Computed values

formula & space group & system & theory & remark & result & experimental value \\
\hline
Ce2Cu3Zn & Cm & (010) surface, 4.4 Å film & PBEsol & - & electronic density of states near the Fermi level (within about 0.2 eV) 2.436 states/eV per atom & - \\
chalcopyrite zinc germanium phosphide & I-42d & - & WC & - & computed E$_g$ 1.07 eV & band gap = 2.2 eV (chalcopyrite, 0 K, direct) \\
6R-calcium disilicide (11-20) & - & 5.8-Å-thick slab & r2SCAN & - & vacuum work function 3.69 eV & - \\
α-Bi$_2$Pd (010) & - & 4.3-Å-thick slab & r2SCAN & doubtful: it includes the strain energy of another functional's geometry & surface energy γ 0.62 J/m2 & - \\
orthorhombic Zr$_3$NbO$_8$ & Pmm2 & neutral vacant zirconium site (Va$_\text{Zr}$) (site 2 of 2), 24-atom cell, μ$_i$ = μ$_i$(pure element) & PW91 & doubtful: it includes the strain energy of another functional's geometry & formation energy 9.01 eV & - \\
trigonal ordered Mg$_{0.5}$Zn$_{0.5}$O (11-20) & P3m1 & 6.6-Å-thick slab & HSE06@PBE & - & electron affinity 3.39 eV & - \\
trigonal Si$_2$CGe & P3m1 & +2% biaxial strain in the (0001) plane, indexed on the ordered cell & PBEsol & - & electronic density of states near the Fermi level (within about 0.4 eV) 0.138 states/eV per atom & - \\
Nb2Se3 & P21/m & (010) surface, 6.9 Å film & PBE & - & vacuum work function 4.84 eV & - \\